First-principles data

We ran hybrid DFT (HSE06) on the Au2Sn3(10-11) surface (R-3c, no. 167) (11.7 Å slab) (remark: doubtful: it includes the strain energy of another functional's geometry) and found that its surface formation energy is 0.44 J m⁻². When the Ta3Mo(100) surface (I4/mmm, no. 139) (9.2 Å slab) is calculated with DFT (LDA) (remark: doubtful: it includes the strain energy of another functional's geometry), the surface formation energy is 2.96 J m⁻². When the (010) surface of Ag2TlAsS4 (I222) (13.6 Å film) is calculated with DFT (r2SCAN), the surface formation energy is 0.19 J m⁻². We ran DFT (r2SCAN) on the Au3Ag(11-20) surface (P-6m2, no. 187) (5.7 Å slab) and found that its surface formation energy is 1.02 J m⁻². We ran hybrid DFT (HSE06) on the Ti4Ni2P3(010) surface (Amm2, no. 38) (5.4 Å slab) (remark: doubtful: it includes the strain energy of another functional's geometry) and found that its surface formation energy is 2.42 J m⁻². When the KCuS(001) surface (Pnma, no. 62) (15.5 Å slab) is calculated with PBEsol+D3 (remark: doubtful: it includes the strain energy of another functional's geometry), the surface formation energy is 0.50 J m⁻². We ran DFT (r2SCAN) on the ZrMn2B2(100) surface (I4/mmm, no. 139) (10.1 Å slab) and found that its surface formation energy is 2.43 J m⁻². We ran DFT (r2SCAN) on the (100) surface of Hf2Zr2CN (Cmmm) (7.5 Å film) and found that its surface formation energy is 2.20 J m⁻². We ran MS0 on the (11-20) surface of HgGaSbTe (R3m) (8.9 Å film) (remark: doubtful: it includes the strain energy of another functional's geometry) and found that its surface formation energy is 0.32 J m⁻². When the Sc3NiAl3Si2(10-10) surface (P-62m, no. 189) (5.7 Å slab) is calculated with HISS (remark: doubtful: it includes the strain energy of another functional's geometry), the surface formation energy is 1.54 J m⁻². When the Zr3Rh2AuAl3(10-10) surface (P-62m, no. 189) (18.8 Å slab) is calculated with MS-B86bl (remark: doubtful: it includes the strain energy of another functional's geometry), the surface formation energy is 2.07 J m⁻². When the Ag2Te2Se(100) surface (C2/m, no. 12) (3.5 Å slab) is calculated with DFT (PBEsol), the surface formation energy is 0.36 J m⁻². When the Co4Pt5Cu(110) surface (P4/mmm, no. 123) (7.6 Å slab) is calculated with EAM (force field), the surface formation energy is 2.54 J m⁻². We ran HSE12 on the CsLiTlBi(11-20) surface (R3m, no. 160) (9.8 Å slab) (remark: doubtful: it includes the strain energy of another functional's geometry) and found that its surface formation energy is 0.27 J m⁻². We ran DFT (LDA) on the (001) surface of TiTa2Ge3Si3 (C2) (6.7 Å film) (remark: doubtful: it includes the strain energy of another functional's geometry) and found that its surface formation energy is 2.46 J m⁻². We ran SevenNet-0 (machine-learned potential) on the L12-ordered Au3Cu(311) surface (7.2 Å slab) and found that its surface formation energy is 0.89 J m⁻². We ran SevenNet-0 (machine-learned potential) on the FeRhS4(001) surface (P2_1/c, no. 14) (11.0 Å slab) and found that its surface formation energy is 0.50 J m⁻². When the CsGaP(100) surface (Immm, no. 71) (3.8 Å slab) is calculated with PET-OMAD-S (machine-learned potential), the surface formation energy is 0.51 J m⁻². When the Fe4Pd4Ni(001) surface (I4/mmm, no. 139) (5.4 Å slab) is calculated with DFT (PBEsol), the surface formation energy is 2.21 J m⁻². When the Mg2Pd3As2(100) surface (C2/m, no. 12) (9.5 Å slab) is calculated with DFT (r2SCAN), the surface formation energy is 0.79 J m⁻². When the (11-20) surface of YTlSeTe (P-6m2) (4.2 Å film) is calculated with hybrid DFT (HSE06), the surface formation energy is 0.35 J m⁻². When the MgScHf(100) surface (P4/nmm, no. 129) (11.1 Å slab) is calculated with hybrid DFT (HSE06) (remark: doubtful: it includes the strain energy of another functional's geometry), the surface formation energy is 1.38 J m⁻². When the Ni2AuSn2(11-20) surface (P3m1, no. 156) (6.4 Å slab) is calculated with HSE12+SOC (remark: doubtful: it includes the strain energy of another functional's geometry), the surface formation energy is 1.13 J m⁻². When the (100) surface of LaAg4Al2 (I4/mmm) (3.5 Å film) is calculated with MS-B86bl (remark: doubtful: it includes the strain energy of another functional's geometry), the surface formation energy is 1.12 J m⁻². We ran EAM (force field) on the (110) surface of W5Ag2 (C2/m) (13.1 Å film) and found that its surface formation energy is 2.34 J m⁻². We ran DFT (LDA) on the Sc2Cu2Sn(100) surface (P4/mbm, no. 127) (7.1 Å slab) (remark: doubtful: it includes the strain energy of another functional's geometry) and found that its surface formation energy is 1.63 J m⁻². We ran EAM (force field) on the MoFe4(101) surface (I4/m, no. 87) (7.9 Å slab) and found that its surface formation energy is 1.94 J m⁻². When the VTlF2(11-20) surface (R-3m, no. 166) (4.9 Å slab) is calculated with r²SCAN+D3(BJ)-ATM (remark: doubtful: it includes the strain energy of another functional's geometry), the surface formation energy is 0.79 J m⁻². We ran DFT (PBEsol) on the BaCaPb(001) surface (P4/nmm, no. 129) (8.4 Å slab) and found that its surface formation energy is 0.37 J m⁻². When the NbRhPt3(001) surface (Cmcm, no. 63) (5.8 Å slab) is calculated with DFT (r2SCAN), the surface formation energy is 2.54 J m⁻². When the Y6Au5Sn(010) surface (Cmmm, no. 65) (22.8 Å slab) is calculated with DFT (LDA) (remark: doubtful: it includes the strain energy of another functional's geometry), the surface formation energy is 1.15 J m⁻². As measured, Ta (Im-3m) has a mean surface energy of 2.5 J/m² (solid-vapor, at the melting point). When the Ta(001) surface (Im-3m, no. 229) (11.5 Å slab) is calculated with PET-OMAD-S (machine-learned potential), the surface formation energy is 2.77 J m⁻².